compound; symmetry; functional; absorptive part ε_2 of the interband dielectric function averaged from 800 to 2500 nm
orthorhombic GaAu4Cu3; Pmma, No. 51; r2SCAN; 31
hexagonal GaPtHf; P-62c, No. 190; r2SCAN; 20
Zr4Ir3Pt; Pm; r2SCAN; 35
La3Ru2; R-3c; r2SCAN; 30
tetragonal AuFe4; I4/m, No. 87; r2SCAN; 28
La2PdPt4As3; P-4m2; r2SCAN; 23
orthorhombic InY2Si2; Pbam, No. 55; r2SCAN; 32
tetragonal Sc5BS4; I4/m, No. 87; r2SCAN; 4.6